First-principles data

* clean TiN(100), reaction ZnEt2 → ZnEt* + Et* (ZnEt2 = diethylzinc) at a full inhibitor layer of aniline (bound by aniline → C6H6N* + ½ H2; 4.5 per nm²), less one molecule per cell,, 1.78 nm² cell, gas at 10 Pa: transition-state theory on r2SCAN+rVV10 (remark: not checked against measurements; with estimated vibrations) log k$_{b}$ (base 10, backward reaction, s⁻¹) at 250 °C 8.1